Calculated properties

Q: What does r2SCAN meta-GGA give for the (110) surface of Nb2Ru3Al [P4/mmm] (4.4 Å film)?
A: The surface energy γ is 2.21 J/m².

Task: estimate the DFT (PBEsol) result for orthorhombic intermetallic La2Ir2Ni(100) surface [No. 71] (4.3 Å film).
Answer: work function φ 2.83 eV

Q: What does r²SCAN+SOC give for a neutral indium-on-tin antisite defect in hexagonal Rh6In3B2Sn2 [No. 189] (26-atom cell)?
A: The density of states within about 0.4 eV of the Fermi energy is 0.360 states/eV per atom.

Task: estimate the r2SCAN meta-GGA result for monoclinic Ge2Si2C(010) surface [No. 8] (7.2 Å film).
Answer: theoretical electronic band gap 0.26 eV

Q: What does HSE06 hybrid DFT give for the (010) surface of W2Ga2Al7 [C2/m] (12.2 Å film)?
A: The theoretical electronic band gap is 0.00 eV.

Task: estimate the B1WC result for a neutral missing antimony atom in cubic NaLi2Sb (sodium lithium antimonide) [No. 225] (32-atom cell).
Answer: largest local spin magnetic moment μ_spin 0.015 μB

Q: What does vdW-DF3-opt2 give for Mg2AlNb6C3 [Cm]?
A: The ΔH_f is -0.41 eV per atom.

Q: What does TM give for the (010) surface of Hf2ZrIrAu2Al3 [Amm2] (17.5 Å film) (remark: doubtful: it includes the strain energy of another functional's geometry)?
A: The surface energy γ is 2.24 J/m².

Q: What does r²SCAN+SOC give for a neutral B interstitial in Pd7B3 [P63mc] (40-atom cell, Pd-rich) (remark: doubtful: it includes the strain energy of another functional's geometry)?
A: The ΔE_f is 2.21 eV.

Task: estimate the optPBE-vdW result for a 2D slab of monoclinic LiZnCl3 (lithium zinc chloride) [No. 12] (1 layer) (remark: doubtful: it includes the strain energy of another functional's geometry).
Answer: ΔH_f -1.57 eV per atom

Q: What does HSE12 give for a substitutional sodium impurity at the magnesium site in cubic Mg6MnO8 (magnesium manganese oxide) [No. 225] (16.7% Na)?
A: The theoretical largest E_g near the Fermi energy is 3.194 eV, the theoretical energy gap between occupied and unoccupied states is 0.711 eV, the net magnetic moment of the simulation cell (spin only) is 2 μB and the largest local spin magnetic moment μ_spin is 2.898 μB.

Task: estimate the DFT (PBEsol) result for Eu substituting for K in rhombohedral KNbO3 [R3m] (1 in 9).
Answer: theoretical largest E_g near the Fermi energy 1.684 eV and theoretical energy gap between occupied and unoccupied states 0.000 eV

Task: estimate the r2SCAN meta-GGA result for a substitutional magnesium impurity at the silver site in hexagonal intermetallic Co3Ag [No. 187] (1 in 9) (remark: doubtful: the cells may differ in a second way, such as a distortion that only some of them made, so their differences needn't come from the stated change).
Answer: density of states within about 0.4 eV of the Fermi energy 0.759 states/eV per atom, net magnetic moment of the simulation cell (spin only) 50.15 μB and largest local spin magnetic moment μ_spin 2.034 μB

Task: estimate the SevenNet-l3i5 (machine-learned potential) result for a substitutional arsenic impurity at the indium site in InN (indium nitride) (1 in 24).
Answer: substitution energy E_sub 0.98 eV

Q: What does DFT (PBEsol) give for Fe3Pd3PtNi2 [Cm]?
A: The ΔH_f is -0.06 eV per atom.

Task: estimate the SevenNet-0 (machine-learned potential) result for cubic Rb3CrH6 (rubidium chromium hydride) [No. 225] (remark: without LO-TO splitting).
Answer: ω_max(Γ) 1576 cm-1

Task: estimate the DFT (PBEsol) result for a neutral interstitial carbon atom in rhombohedral intermetallic BaCuZn2 [No. 166] (32-atom cell, from the pure elements).
Answer: ΔE_f 2.04 eV

Q: What does PET-OMat-S (machine-learned potential) give for tetragonal intermetallic Ta5Mo4 [No. 139]?
A: The G_VRH is 69.10 GPa, the Hill Young's modulus E_H is 187.5 GPa, the elastic modulus C11 is 324.7 GPa, the elastic modulus C12 is 167.0 GPa, the elastic modulus C13 is 158.2 GPa and the elastic modulus C33 is 345.8 GPa.

Q: What does DFT (PBEsol) give for Ag substituting for Cu (site 2 of 3) in TiCu3Zn4 [P4/mmm] (1 in 12)?
A: The substitution energy E_sub is 0.22 eV.

Task: estimate the r2SCAN meta-GGA result for rhombohedral TlAsF6(11-20) surface [No. 148] (11.3 Å film).
Answer: surface energy γ 0.11 J/m²

Task: estimate the r2SCAN meta-GGA result for a substitutional gadolinium impurity at the yttrium site in cubic intermetallic LaYAgCu [No. 216] (1 in 8).
Answer: density of states within about 0.4 eV of the Fermi energy 0.803 states/eV per atom, spin polarisation near the Fermi level 2.28 %, net magnetic moment of the simulation cell (spin only) 7.262 μB and largest local spin magnetic moment μ_spin 7.275 μB

Q: What does WC give for a neutral missing molybdenum atom (site 1 of 2) in rhombohedral ZrMoN2 (zirconium molybdenum nitride) [No. 148] (48-atom cell)?
A: The density of states within about 0.4 eV of the Fermi energy is 0.333 states/eV per atom.

Q: What does PET-OMat-S (machine-learned potential) give for triclinic Pd5S (palladium sulfide) [No. 2]?
A: The atomic volume is 15.1 Å^3/atom.

Task: estimate the r²SCAN+rVV10 result for a (100)-oriented surface of tetragonal ReCr2O6 (rhenium chromium oxide) [No. 136] (4.5 Å film).
Answer: work function φ 5.41 eV